DFT results

| Formula | Space group | Case | Functional | Result |
|---|---|---|---|---|
| C6F15P | R-3, rhombohedral | at p = 1.5 GPa | HSE06+D3 | computed direct band gap 6.322 eV |
| LiPdTlZr | P-43m, cubic | - | HSE06 | computed Eg 0.00 eV |